Computed values

Crystal	Space group	Case	Theory	Remark	Net moment [μB/atom]
sodium gold cobalt oxide (Na2AuCoO4)	Cm	ε_biax = +0.75% in the (100) plane	DFT-PBEsol	doubtful: it relaxed to a cell whose proportions differ from the given one's by over 8%	0.00
nickel tin fluoride (NiSnF6)	R-3	uniaxial strain ∥ [0001]: -1%	r²SCAN-L	-	0.25
InMnNO	Pmc21	-	r²SCAN+rVV10	not the ground state	1.23
AuMnS2	R-3m	-	DFT-r2SCAN	doubtful: it relaxed to a cell whose proportions differ from the given one's by over 8%	1.00
Zr-Ir-Co-Al compound ZrIrCoAl	F-43m	ε_biax = +2.4% in the (001) plane	BEEF-vdW	-	0.25
Fe-Pt-Mn compound Fe3PtMn2	Cmmm	at the lattice parameters of Fe3PtPd2	DFT-PBEsol	-	2.39
VKF2Cl2	P4/mmm	-	DFT-r2SCAN	-	0.33
FeBaSO6	P312	-	PBE0	-	0.22
gadolinia (Gd2O3)	R-3c	-	DFT-PBEsol	-	2.80
barium copper nickel oxide (Ba2CuNiO4)	C2/m	-	DFT-PBEsol	-	0.12
Sc-Co-Pt compound Sc3CoPt2	P4/mmm	-	TASK	-	0.14
FeInB2O6	R-3	uniaxial strain ∥ [11-20]: +1%	r²SCAN+rVV10	not the ground state	0.50
IrNi5	Cmmm	-1.5% biaxial strain in the (010) plane	r²SCAN+rVV10	-	0.78
V-Cr-Ni compound VCrNi10	C2/m	-	DFT-PBEsol	-	0.13
RuFe2LaSr2O9	P-3m1	-	DFT-PBEsol	-	0.61
iron rhodium cobalt silicide (FeRhCoSi)	F-43m	+2% strain along the [001] axis, no transverse cell relaxation	r²SCAN+rVV10	-	1.40
Y3Fe2Cd	P4/mmm	on the lattice of Y3Fe2Zn	DFT (LDA)	-	0.07
iron digermanide (FeGe2)	I4/mcm	-2.4% strain along the [001] axis, no transverse cell relaxation	TM	-	0.43
MgMnC2O6	R-3	-	HISS	-	0.50
MnFe2Co	R-3m	-	DFT-PBEsol	doubtful	0.76
titanium silver fluoride (TiAgF6)	P-1	ε_biax = +1.5% in the (001) plane	HISS	-	0.12
potassium hexafluoroosmate(V) (KOsF6)	R-3	-	DFT-PBEsol	-	0.38
PtTiTe3S	P3m1	on the lattice of PtPdTe3S	DFT (LDA)	-	0.05
Fe-Sn-Pb compound Fe3Sn2Pb	P-6m2	-	BEEF-vdW	-	1.14
L12 Fe3Ga	Pm-3m	-	LAK	-	1.94
Mn-Fe-Pt compound MnFe2Pt3	P2/m	-	DFT (LDA)	not the ground state	1.69
lanthanum titanium telluride (La2TiTe)	R-3m	-	PBEsol+SOC	not the ground state	0.49
Mn3LiS4F2	P-3m1	-	r²SCAN+rVV10	-	1.20
zirconium vanadium nitride (Zr2VN3)	C2/m	-	HISS	-	0.40
Ca2Mn3As2O2	I-4m2	-	PBEsol+U	-	0.53
wurtz-stannite Cu2MnSiS4	-	-	mBJ	-	0.62
Fe-Co-Ni compound FeCoNi2	P4/mmm	-	r²SCAN+SOC	-	1.48